Simulation summary

[the RPA on formation and cohesion (on r²SCAN's orbitals)] ZrPtCu4 (F-43m, No. 216) (remark: from hcp Zr): formation energy in the random phase approximation = -0.41 eV per atom
[the RPA on formation and cohesion (on r²SCAN's orbitals)] LaPt5 (P6/mmm): formation energy in the random phase approximation = -0.75 eV per atom